Simulation summary

Q: What does rev-vdW-DF2 give for the surface reaction Si2H6* → SiH3SiH2* + H* over Rh(211) in the presence of 1.7 adsorbed acac groups per nm² (1.78 nm² cell, acac: acetylacetonate) (remark: this method missed its lab check on clean surfaces' barriers; it may split as it lands; only an estimate, as no saddle converged)?
A: The intrinsic activation energy of the surface step, from the adsorbed reactant is 1.84 eV.

Task: estimate the optB88-vdW//rev-vdW-DF2 result for the reaction CH3CH2I* → CH2CH2I* + H* on Ir(111) precovered with 7.8 CO per nm² (1.03 nm² cell) (remark: the same calculation in rev-vdW-DF2 missed its lab check on clean surfaces' barriers; the layer rearranges into a higher form than its reference, and a lower one may exist; the barrier may be too high, as the path starts above the reactants' lowest state).
Answer: intrinsic activation energy of the surface step, from the adsorbed reactant 1.83 eV and Ea,rev (from separately adsorbed products) 1.09 eV